formula & theory & stretched C-I bond length in the TS geometry (bond breaking) [angstrom] & absolute value of the transition-state imaginary frequency, frozen slab [1/cm] & Q_ads^TS (Bader, net) [e] & ZPE correction to the forward barrier [eV] \\
\hline
CH₃I(ads) → CH₃(ads) + I(ads) on C54-TiSi₂(131) (Si/Ti termination, a < b < c) & rev-vdW-DF2 & 2.51 & 168 & -0.39 & -0.08 \\